the reaction O2* → 2 O* on Al/Cu-terminated θ-CuAl2(101) was studied in rev-vdW-DF2 (remark: not checked against measurements), where its ΔE of reaction with adsorbates at infinite separation equals -5.11 eV.
Within DD-PBE0 on HSE06 geometries, a defect pair of an indium dopant on a gallium site and a sulfur dopant on an oxygen site in beta-Ga2O3 (#12) (charge +1, spin 1/2, on the O site with 3 Ga at a mean 1.91 Å and the Ga site with 6 O at a mean 2.00 Å, about C1 symmetry, nucleus: Ga with 4 O at 1.81 to 1.89 Å, 2.88 Å from the atom with the most spin) (remark: this charge is never the stable one; the isotropic part lacks core polarization) is found to have an isotropic hf interaction constant a of ⁶⁹Ga of -41.2 MHz and a Ga-69 dipolar hyperfine constant A_dip (A∥ = A_iso + 2A_dip) of -1.19 MHz.